{"compound": "orthorhombic W2NiPt3", "space_group": "#59", "method": "the RPA on formation and cohesion (on r2SCAN's orbitals)", "random-phase-approximation (RPA) formation energy [eV per atom]": -0.25, "RPA atomization energy per atom [eV per atom]": 6.56}
{"compound": "monoclinic LuInF6", "space_group": "#11", "method": "DFT-r2SCAN", "cell volume per atom [Å³/atom]": 11.6}
{"compound": "tetragonal Ta2Ni3Pd3", "space_group": "#99", "system": "neutral V_{Ni}", "method": "DFT-r2SCAN", "ΔM_tot per vacancy [Bohr magnetons]": 0.00}
{"compound": "monoclinic CdPtO2(OH)2", "space_group": "#12", "method": "r2SCAN+rVV10", "magnetic moment per atom [μB/atom]": 0.00}
{"compound": "half-Heusler LiMgSb(110) surface", "system": "atoms: as cut", "method": "r2SCAN+rVV10", "semilocal ionization energy [eV]": 4.40, "EA (semi-local DFT) [eV]": 2.93}
{"compound": "tetragonal PtCu2Be9", "space_group": "#115", "method": "DFT-r2SCAN", "shear modulus μ [GPa]": 142, "Young's modulus [GPa]": 327}
{"compound": "monoclinic LiMgCd3Zn3InS9", "space_group": "#6", "method": "r2SCAN+rVV10", "E_form [eV per atom]": -0.96}
{"compound": "monoclinic UO2(SO4)", "space_group": "#14", "method": "r2SCAN+rVV10", "E_form [eV per atom]": -2.35, "observed": "formation enthalpy = -1845.1 kJ/mol, or -2.3904 eV/atom (β, 298.15 K, solution calorimetry)"}
{"compound": "hexagonal CsNi9In2Sn5", "space_group": "#187", "method": "r2SCAN+rVV10", "magnetic moment per atom [μB/atom]": 0.00}
{"compound": "tetragonal Hf4MoGe3", "space_group": "#140", "method": "DFT-r2SCAN", "shear modulus μ [GPa]": 77, "Young's modulus [GPa]": 199}
{"compound": "orthorhombic CsZnScS3", "space_group": "#63", "method": "r2SCAN+rVV10", "computed E_g^dir [eV]": 2.50}
{"compound": "Pt11Ge6", "space_group": "Amm2", "system": "(111) surface", "method": "DFT-r2SCAN", "surface energy per unit area [J/m²]": 1.21}
{"compound": "MgZr", "space_group": "P4/nmm", "method": "DFT-r2SCAN", "mass density [g/cc]": 4.21, "decomposition energy (negative if stable) [meV per atom]": 31, "cohesion energy [eV per atom]": 3.69, "Fermi-level density of states [per eV per atom]": 0.63}
{"compound": "monoclinic TlY16BiNi14O56", "space_group": "#12", "method": "r2SCAN+U", "mass density [g/cc]": 6.04, "decomposition energy (negative if stable) [meV per atom]": 75}
{"compound": "tetragonal Ca2ScRu2", "space_group": "#139", "method": "DFT-r2SCAN", "remark": "the magnetic order is undecided", "magnetic moment per atom [μB/atom]": 0.00}
{"compound": "orthorhombic ordered Mg0.5Zn0.5O", "space_group": "#33", "method": "DFT-HSE06", "computed electronic band gap [eV]": 3.87, "observed": "Mg0.5Zn0.5O (alloy): band gap = 4.5 eV (film, metastable solid solution)"}